Calculations on germanium-alloyed rutile TiO2 containing 1 Ge in place of Ti per 8 formula units (stress-free, space group C2/m, the ideal rutile cell's axes a ≤ b, single domain at 0 K and fixed strain) with LDA (remark: the same calculation in r2SCAN+rVV10 missed its lab check; undoped rutile TiO2 comes out much too soft) yield a c-axis large-signal dielectric constant κ for a ±1 MV/cm field swing of 142, an induced polarisation along the c axis at 1 MV/cm of 12.47 μC/cm2 and a stored energy density at 1 MV/cm along the c axis of 5.99 J/cm³.
With LDA, we obtain for an anatase TiO2 supercell of 24 formula units with 2 Ti replaced by La and 1 O vacancy (lowest arrangement found, stress-free, space group Pmm2, the ideal anatase cell's axes a ≤ b, single domain at 0 K and fixed strain) (remark: the same calculation in r2SCAN+rVV10 missed its lab check; the anatase cell is partly reconstructed; the cell is polar, so this may be a frozen ferroelectric's response) an a-axis relative permittivity between −1 and +1 MV/cm of 53.7, an electric-field-induced polarisation in the a direction at 1 MV/cm of 4.66 μC/cm2 and a W_st (1 MV/cm, E ∥ a) of 2.33 J/cm³.
With r2SCAN+rVV10 with PBEsol's Born charges and ε∞, we obtain for defective SrTiO3 in the perovskite structure with 1 O vacancy and 2 Ti-site Y per 8 f.u. (most favorable arrangement found, cell and ions relaxed, space group P1, pseudo-cubic axes with a ≤ b ≤ c, monodomain fixed-strain response at 0 K) (remark: this method missed its lab check; the cell is polar, so this may be a frozen ferroelectric's response; omits the quantum motion that keeps real SrTiO3 non-polar) a ΔD/(ε_0 ΔE) along b between E = ±1 MV/cm of 35.0, a field-induced polarization at 1 MV/cm along the b axis, for the stiffer field polarity of 2.76 μC/cm2, an energy-storage density W at E = 1 MV/cm (E ∥ b, stiffer polarity) of 1.36 J/cm³, a b-axis polarization induced by a 1 MV/cm field of the softer polarity of 3.27 μC/cm2 and a charged energy density for a b-axis field of 1 MV/cm with the dielectrically softer polarity of 1.70 J/cm³.
With LDA, we obtain for an anatase TiO2/ZrO2 (001) superlattice (3 and 1 cation planes in turn, stress-free, space group P21, the ideal anatase cell's axes a ≤ b, single domain at 0 K and fixed strain) (remark: the same calculation in r2SCAN+rVV10 missed its lab check; the cell is polar, so this may be a frozen ferroelectric's response) a mean out-of-plane relative permittivity over a field sweep of ±1 MV cm⁻¹ of 24.5, an induced polarization P_ind (1 MV/cm, E ⊥ layers) of 2.08 μC/cm2 and an energy stored per unit volume at 1 MV/cm along the layer normal of 1.03 J/cm³.
With r2SCAN+rVV10 with PBEsol's Born charges and ε∞, we obtain for anatase-phase TiO2 in which 1 Y and 1 V replace Ti atoms in a cell of 8 formula units (lowest-energy config. found, zero-stress cell, s.g. Cm, ideal-anatase axes a ≤ b, monodomain, const. strain, 0 K) (remark: this method missed its lab check; functionals give different space groups; seems to include a switch that may be irreversible; the cell is polar, so this may be a frozen ferroelectric's response) an a-axis relative permittivity between −1 and +1 MV/cm of 99.4, an induced polarization P_ind (1 MV/cm, E ∥ a, stiffer sense) of 6.49 μC/cm2, an energy-storage density W at E = 1 MV/cm (E ∥ a, stiffer sense) of 2.57 J/cm³, an induced polarization P_ind (1 MV/cm, E ∥ a, softer sense) of 10.93 μC/cm2 and a stored energy density ∫E dP from 0 to 1 MV/cm along a, in the softer sense of 2.54 J/cm³.
With LDA, we obtain for Ruddlesden-Popper Sr4Ti3O10 with 1 Ti replaced by Zr per 2 formula units (stress-free, space group C2/m, the ideal Ruddlesden-Popper cell's axes a ≤ b, single domain at 0 K and fixed strain) (remark: the same calculation in r2SCAN+rVV10 missed its lab check) a ΔD/(ε_0 ΔE) along b between E = ±1 MV/cm of 108, an induced dielectric polarization P_ind (E ∥ b, 1 MV/cm) of 9.44 μC/cm2 and a stored energy density at 1 MV/cm along the b axis of 4.28 J/cm³.
With r2SCAN+rVV10 with PBEsol's Born charges and ε∞, we obtain for anatase TiO2 ((100) film at -3% biaxial strain, space group Imma, the ideal anatase cell's axes, single domain at 0 K and fixed strain) (remark: this method missed its lab check; its symmetry isn't settled) a large-signal out-of-plane permittivity over ±1 MV/cm of 92.1, an out-of-plane ΔP at 1 MV/cm of 8.06 μC/cm2 and an ESD (1 MV/cm, field normal to film) of 3.91 J/cm³.
Calculations on rutile-phase TiO2 containing 1 Al in place of Ti and 1 Cl in place of O per 16 formula units (stress-free monoclinic cell (Cm), most stable ordering examined, axes of the rutile prototype with a ≤ b, constant-strain values for one domain at 0 K) with PBEsol (remark: the same calculation in r2SCAN+rVV10 missed its lab check; the rutile cell can't hold a distortion that may lower it; the cell is polar, so this may be a frozen ferroelectric's response; undoped rutile TiO2 comes out much too soft) yield a c-axis large-signal dielectric constant κ for a ±1 MV/cm field swing of 300, an induced polarization P_ind at E = 1 MV/cm (along c, stiffer polarity) of 21.61 μC/cm2, a stored energy density at 1 MV/cm along c (stiffer field polarity) of 9.25 J/cm³, a ΔP_c at 1 MV/cm (E ∥ c, softer sense) of 31.42 μC/cm2 and an energy storage density at 1 MV/cm in the softer direction along the c axis of 11.38 J/cm³.
With PBEsol, we obtain for Zr-substituted perovskite BaTiO3 (6 Zr on Ti sites per 8 formula units) (one quasi-random cell, stress-free, space group Cmc21, pseudocubic axes a ≤ b ≤ c, single domain at 0 K and fixed strain) (remark: not checked against measurements; the cell is polar, so this may be a frozen ferroelectric's response) a ΔD/(ε_0 ΔE) along b between E = ±1 MV/cm of 104, an induced dielectric polarization P_ind (E ∥ b, 1 MV/cm) of 9.10 μC/cm2 and a stored energy density at 1 MV/cm along the b axis of 4.12 J/cm³.
With LDA, we obtain for BiAlO3 in its perovskite form (SG R3c, relaxed to stress = 0, a_pc ≤ b_pc ≤ c_pc, 1 domain, 0 K, const. strain) (remark: not checked against measurements; the cell is polar, so this may be a frozen ferroelectric's response) a c-axis large-signal dielectric constant κ for a ±1 MV/cm field swing of 55.5, an induced polarization P_ind at E = 1 MV/cm (along c, stiffer polarity) of 4.47 μC/cm2, a stored energy density at 1 MV/cm along c (stiffer field polarity) of 2.18 J/cm³, a ΔP_c at 1 MV/cm (E ∥ c, softer sense) of 5.17 μC/cm2 and an energy storage density at 1 MV/cm in the softer direction along the c axis of 2.66 J/cm³.
With r2SCAN+rVV10 with PBEsol's Born charges and ε∞, we obtain for a rutile-type TiO2–ZrO2 superlattice with (001) interfaces (single-domain C2/c phase at 0 K, repeating sequence of 2 and 1 cation layers, strain clamped at the stress-free state, undistorted rutile axes with a ≤ b) (remark: this method missed its lab check; the rutile cell can't hold a distortion that may lower it; its symmetry isn't settled; undoped rutile TiO2 comes out much too soft) a mean out-of-plane relative permittivity over a field sweep of ±1 MV cm⁻¹ of 106, an induced polarization P_ind (1 MV/cm, E ⊥ layers) of 9.29 μC/cm2 and an energy stored per unit volume at 1 MV/cm along the layer normal of 4.69 J/cm³.
Calculations on defective CaTiO3 in the perovskite structure with 1 Ca vacancy and 2 Ti-site Ta per 8 f.u. (most favorable arrangement found, cell and ions relaxed, space group P1, pseudo-cubic axes with a ≤ b ≤ c, monodomain fixed-strain response at 0 K) with PBEsol (remark: the same calculation in r2SCAN+rVV10 missed its lab check; the cell is polar, so this may be a frozen ferroelectric's response; r2SCAN+rVV10 overestimates undoped CaTiO3's permittivity) yield a ΔD/(ε_0 ΔE) along b between E = ±1 MV/cm of 110, a field-induced polarization at 1 MV/cm along the b axis, for the stiffer field polarity of 9.22 μC/cm2, an energy-storage density W at E = 1 MV/cm (E ∥ b, stiffer polarity) of 4.21 J/cm³, a b-axis polarization induced by a 1 MV/cm field of the softer polarity of 10.17 μC/cm2 and a charged energy density for a b-axis field of 1 MV/cm with the dielectrically softer polarity of 4.71 J/cm³.
Calculations on perovskite LaLuO3 ((001) film at -1% biaxial strain, space group P21/m, pseudocubic axes a ≤ b, single domain at 0 K and fixed strain) with LDA (remark: not checked against measurements) yield a large-signal out-of-plane permittivity over ±1 MV/cm of 28.8, an out-of-plane ΔP at 1 MV/cm of 2.46 μC/cm2 and an ESD (1 MV/cm, field normal to film) of 1.24 J/cm³.
Calculations on Ruddlesden-Popper-type Sr4Ti3O10 ((001) film at -1% biaxial strain, space group Cmce, the ideal Ruddlesden-Popper cell's axes a ≤ b, single domain at 0 K and fixed strain) with PBEsol (remark: the same calculation in r2SCAN+rVV10 missed its lab check) yield a large-signal out-of-plane permittivity over ±1 MV/cm of 45.6, an out-of-plane ΔP at 1 MV/cm of 3.95 μC/cm2 and an ESD (1 MV/cm, field normal to film) of 1.97 J/cm³.
Calculations on perovskite SrTiO3 with 2 La substituting for Sr and 1 Sr vacancy per 4 formula units (lowest arrangement found, stress-free, space group Amm2, pseudocubic axes a ≤ b ≤ c, single domain at 0 K and fixed strain) with LDA (remark: the same calculation in r2SCAN+rVV10 missed its lab check; the cell is polar, so this may be a frozen ferroelectric's response; omits the quantum motion that keeps real SrTiO3 non-polar) yield an a-axis relative permittivity between −1 and +1 MV/cm of 154, an electric-field-induced polarisation in the a direction at 1 MV/cm of 13.58 μC/cm2 and a W_st (1 MV/cm, E ∥ a) of 5.90 J/cm³.
With r2SCAN+rVV10 with PBEsol's Born charges and ε∞, we obtain for cerium-alloyed rutile TiO2 containing 3 Ce in place of Ti per 8 formula units (one quasi-random cell, stress-free, space group C2, the ideal rutile cell's axes a ≤ b, single domain at 0 K and fixed strain) (remark: this method missed its lab check; the cell is polar, so this may be a frozen ferroelectric's response; undoped rutile TiO2 comes out much too soft) a c-axis large-signal dielectric constant κ for a ±1 MV/cm field swing of 55.3, an induced polarisation along the c axis at 1 MV/cm of 4.81 μC/cm2 and a stored energy density at 1 MV/cm along the c axis of 2.40 J/cm³.